Calculations on a freestanding 0.61 nm thick membrane with (110) surface orientation, made of nickel monoaluminide (NiAl) (Pm-3m) (3-atomic-layer slab, ordered Cl adsorption on the top side at a coverage of 8.6 × 10¹⁴ atoms/cm², conduction along [001] at 300 K) with RPBE on rescaled r2SCAN geometries (remark: not checked against measurements; the adsorbed atoms are so close that they probably repel and overlap) yield a conductance per unit width in the ballistic limit of 6.23 G₀/nm, a ballistic conductance normalised to cross-sectional area of 0.780 ×10¹⁵ S/m², a bulk-normalized ballistic conductance per area of 0.808, a CRTA conductivity divided by the bulk value at identical τ of 0.635 and a ballistic conductance normalized to the clean-film value in the same crystallographic direction of 0.675.
Calculations on a freestanding 0.24 nm thick membrane with (111) surface orientation, made of scandium trialuminide (Al3Sc) (Pm-3m) (1 monolayer, 300 K, transport along [10-1]) with r2SCAN (remark: not checked against measurements) yield a conductance per unit width in the ballistic limit of 2.49 G₀/nm, a ballistic conductance normalised to cross-sectional area of 0.819 ×10¹⁵ S/m², a bulk-normalized ballistic conductance per area of 1.43 and a CRTA conductivity divided by the bulk value at identical τ of 0.929.
With RPBE on rescaled r2SCAN geometries, we obtain for a freestanding 3.05 nm thick membrane with (001) surface orientation, made of titanium aluminide (TiAl) (P4/mmm) (indices of the four-atom cell, 15 atomic layers, both faces Al-terminated, 300 K, current along [1-10]) (remark: not checked against measurements) a ballistic conductance per unit width for a Fermi level shift of -0.2 eV of 30.4 G₀/nm, a ballistic conductance per unit width for a Fermi level shift of -0.1 eV of 30.4 G₀/nm, a ballistic conductance per unit width for a Fermi level shift of +0.1 eV of 25.0 G₀/nm and a ballistic conductance per unit width for a Fermi level shift of +0.2 eV of 23.1 G₀/nm.
With r2SCAN, we obtain for a free-standing 0.22 nm thick (100) film of CoSi (P213) (4 atomic layers, both faces Co/Si-terminated and cut 0.87 Å above the next Co/Si layer, 300 K, current along the less conductive in-plane <100> axis) (remark: not checked against measurements; the relaxation wasn't fully converged; magnetic here, unlike the bulk, perhaps spuriously; functionals differ widely on its moments) a ballistic conductance per unit width for a Fermi level shift of -0.2 eV of 3.01 G₀/nm, a ballistic conductance per unit width for a Fermi level shift of -0.1 eV of 3.54 G₀/nm, a ballistic conductance per unit width for a Fermi level shift of +0.1 eV of 4.29 G₀/nm and a ballistic conductance per unit width for a Fermi level shift of +0.2 eV of 4.32 G₀/nm.
Calculations on a free-standing 3 nm thick (101) film of CuAl2 (I4/mcm) (48 atomic layers, both faces Al-terminated and cut 0.34 Å above the next Cu layer, 300 K, current along [1-1-1]) with RPBE on rescaled r2SCAN geometries (remark: not checked against measurements) yield a conductance per unit width in the ballistic limit of 22.3 G₀/nm, a ballistic conductance normalised to cross-sectional area of 0.565 ×10¹⁵ S/m², a bulk-normalized ballistic conductance per area of 0.582 and a CRTA conductivity divided by the bulk value at identical τ of 0.378.
With PBEsol + non-self-consistent spin-orbit coupling on rescaled r2SCAN geometries, we obtain for a free-standing 1.09 nm thick (112) film of NbP (I41md) (10 atomic layers, unlike faces with the top one Nb-terminated, 300 K, current along [1-10]) (remark: not checked against measurements; functionals differ widely on its moments) a ballistic conductance per unit width for a Fermi level shift of -0.2 eV of 3.48 G₀/nm, a ballistic conductance per unit width for a Fermi level shift of -0.1 eV of 3.40 G₀/nm, a ballistic conductance per unit width for a Fermi level shift of +0.1 eV of 3.59 G₀/nm and a ballistic conductance per unit width for a Fermi level shift of +0.2 eV of 3.76 G₀/nm.
With PBEsol + non-self-consistent spin-orbit coupling on rescaled r2SCAN geometries, we obtain for a freestanding 0.45 nm thick membrane with (100) surface orientation, made of AlIr (Pm-3m) (3 atomic layers, Al-terminated on both sides, T = 300 K, transport along [010]) (remark: not checked against measurements) a conductance per unit width in the ballistic limit of 5.51 G₀/nm, a ballistic conductance normalised to cross-sectional area of 0.951 ×10¹⁵ S/m², a bulk-normalized ballistic conductance per area of 2.92 and a CRTA conductivity divided by the bulk value at identical τ of 1.79.
Calculations on a free-standing 1.09 nm thick (111) film of RuSi (Pm-3m) (13 atomic layers, both faces Si-terminated, 300 K, current along [1-21]) with r2SCAN (remark: not checked against measurements) yield a conductance per unit width in the ballistic limit of 7.78 G₀/nm, a ballistic conductance normalised to cross-sectional area of 0.551 ×10¹⁵ S/m², a bulk-normalized ballistic conductance per area of 1.27 and a CRTA conductivity divided by the bulk value at identical τ of 0.959.
Calculations on a free-standing 1.7 nm thick (001) film of TiSi2 (Fddd) (with a the shortest axis and c the longest, 8 atomic layers, with 5.1 O atoms/nm² adsorbed in an ordered layer on the top face, 300 K, current along [1-10]) with r2SCAN (remark: not checked against measurements) yield a conductance per unit width in the ballistic limit of 9.52 G₀/nm, a ballistic conductance normalised to cross-sectional area of 0.433 ×10¹⁵ S/m², a bulk-normalized ballistic conductance per area of 0.695, a CRTA conductivity divided by the bulk value at identical τ of 0.451 and a ballistic conductance normalized to the clean-film value in the same crystallographic direction of 0.929.
Calculations on a freestanding 1.11 nm thick membrane with (111) surface orientation, made of iridium (Ir) (Fm-3m) (5 ML, T = 300 K, I ∥ [1-21]) with PBEsol on rescaled r2SCAN geometries (remark: not checked against measurements) yield a ballistic conductance per unit width for a Fermi level shift of -0.2 eV of 26.3 G₀/nm, a ballistic conductance per unit width for a Fermi level shift of -0.1 eV of 27.1 G₀/nm, a ballistic conductance per unit width for a Fermi level shift of +0.1 eV of 25.0 G₀/nm and a ballistic conductance per unit width for a Fermi level shift of +0.2 eV of 23.4 G₀/nm.
Calculations on a freestanding 0.5 nm thick membrane with (100) surface orientation, made of tantalum (Ta) (Im-3m) (3 ML, T = 300 K, I ∥ [011]) with PBEsol + non-self-consistent spin-orbit coupling on rescaled r2SCAN geometries (remark: not checked against measurements) yield a ballistic conductance per unit width for a Fermi level shift of -0.2 eV of 8.25 G₀/nm, a ballistic conductance per unit width for a Fermi level shift of -0.1 eV of 7.67 G₀/nm, a ballistic conductance per unit width for a Fermi level shift of +0.1 eV of 4.61 G₀/nm and a ballistic conductance per unit width for a Fermi level shift of +0.2 eV of 3.73 G₀/nm.
Calculations on a freestanding 1.12 nm thick membrane with (110) surface orientation, made of molybdenum (Mo) (Im-3m) (5-atomic-layer slab, ordered F adsorption on the top side at a coverage of 7.1 × 10¹⁴ atoms/cm², conduction along [001] at 300 K) with r2SCAN (remark: not checked against measurements) yield a ballistic conductance per unit width for a Fermi level shift of -0.2 eV of 15.1 G₀/nm, a ballistic conductance per unit width for a Fermi level shift of -0.1 eV of 14.8 G₀/nm, a ballistic conductance per unit width for a Fermi level shift of +0.1 eV of 14.7 G₀/nm and a ballistic conductance per unit width for a Fermi level shift of +0.2 eV of 15.3 G₀/nm.